SnF(OH)₂ + OH dissociation channel of the isolated SnF(OH)₃ molecule by ωB97M-V//ωB97X-D3(BJ) (remark: not checked against measurements) → bond dissociation energy at 0 K 3.68 eV
fragmentation of ClF into chlorine and fluorine atoms in the vapor phase by r²SCAN-D4//ωB97X-D3(BJ) (remark: not checked against measurements) → bond dissociation energy at 0 K 2.59 eV
gas-phase dissociation TiCp(NH2)3 → Ti(NH2)3 + Cp by r²SCAN-D4//ωB97X-D3(BJ) (remark: not checked against measurements) → bond dissociation energy at 0 K 3.32 eV
TeO₂ + OH dissociation channel of the isolated TeO₂(OH) molecule by CCSD(T)//ωB97X-D3(BJ) (remark: not checked against measurements) → bond dissociation energy at 0 K 1.41 eV
gas-phase dissociation Hmmp → CH3OCHC(CH3)2OH + H, parent molecule: 1-methoxy-2-methyl-2-propanol by PBE0-D3(BJ)//ωB97X-D3(BJ) (remark: not checked against measurements) → bond dissociation energy at 0 K 3.90 eV
the gas-phase dissociation NHiPr → (CH3)2CNH + H, parent molecule: isopropylaminyl radical by r²SCAN-D4//ωB97X-D3(BJ) (remark: not checked against measurements) → bond dissociation energy at 0 K 1.12 eV
splitting of a free ClO₃F molecule into neutral ClO₃ and F fragments by CCSD(T)//ωB97X-D3(BJ) (remark: not checked against measurements) → bond dissociation energy at 0 K 2.72 eV
SnCl₄ + NH₃ dissociation channel of the isolated SnCl₄(NH₃) molecule by r²SCAN-D4//ωB97X-D3(BJ) (remark: not checked against measurements) → bond dissociation energy at 0 K 0.66 eV
splitting of a free IrHF molecule into neutral IrF and H fragments by CCSD(T)//ωB97X-D3(BJ) (remark: not checked against measurements; includes a large, rough spin-orbit shift; a ground state's spin is unsure) → bond dissociation energy at 0 K 2.94 eV
splitting of a free AsH₂Br molecule into neutral AsH₂ and Br fragments by ωB97M-V//ωB97X-D3(BJ) (remark: not checked against measurements) → bond dissociation energy at 0 K 2.52 eV
gas-phase dissociation AlMeCl → AlMe + Cl by PBE0-D3(BJ)//ωB97X-D3(BJ) (remark: not checked against measurements) → bond dissociation energy at 0 K 3.73 eV
the gas-phase dissociation PFCl → PF + Cl by B2GP-PLYP-D3(BJ)//ωB97X-D3(BJ) (remark: not checked against measurements) → bond dissociation energy at 0 K 3.41 eV
SnCl₃ + NCO dissociation channel of the isolated SnCl₃(NCO) molecule by ωB97M-V//ωB97X-D3(BJ) (remark: not checked against measurements) → bond dissociation energy at 0 K 3.47 eV
gas-phase dissociation MoCp2(OMe) → MoCp(OMe) + Cp by r²SCAN-D4//ωB97X-D3(BJ) (remark: not checked against measurements) → bond dissociation energy at 0 K 3.10 eV
gas-phase dissociation SiCl(NMe2) → SiCl + NMe2 by CCSD(T)//ωB97X-D3(BJ) (remark: not checked against measurements) → bond dissociation energy at 0 K 4.09 eV
B(NCO)₂ + NCO dissociation channel of the isolated B(NCO)₃ molecule by r²SCAN-D4//ωB97X-D3(BJ) (remark: not checked against measurements) → bond dissociation energy at 0 K 5.38 eV
the gas-phase dissociation SnMeCl3 → SnMeCl2 + Cl by B2GP-PLYP-D3(BJ)//ωB97X-D3(BJ) (remark: not checked against measurements) → bond dissociation energy at 0 K 3.73 eV
splitting of a free S(O)H molecule into neutral SO and H fragments by r²SCAN-D4//ωB97X-D3(BJ) (remark: not checked against measurements) → bond dissociation energy at 0 K 2.41 eV
splitting of a free CF₂Br molecule into neutral CFBr and F fragments by CCSD(T)//ωB97X-D3(BJ) (remark: not checked against measurements) → bond dissociation energy at 0 K 3.93 eV
the gas-phase dissociation TiF4(OH2) → TiF4 + H2O by r²SCAN-D4//ωB97X-D3(BJ) (remark: not checked against measurements) → bond dissociation energy at 0 K 0.50 eV
gas-phase dissociation Ir(dmae) → Ir + dmae, dmae: 2-dimethylaminoethoxo by ωB97M-V//ωB97X-D3(BJ) (remark: not checked against measurements) → bond dissociation energy at 0 K 3.34 eV
the gas-phase dissociation InMe2(tBu) → InMe2 + tBu by B2GP-PLYP-D3(BJ)//ωB97X-D3(BJ) (remark: not checked against measurements) → bond dissociation energy at 0 K 2.20 eV
gas-phase dissociation SiF2(NEtMe) → SiF(NEtMe) + F by PBE0-D3(BJ)//ωB97X-D3(BJ) (remark: not checked against measurements) → bond dissociation energy at 0 K 4.48 eV
gas-phase dissociation SnMe(OH) → SnMe + OH by ωB97M-V//ωB97X-D3(BJ) (remark: not checked against measurements) → bond dissociation energy at 0 K 3.91 eV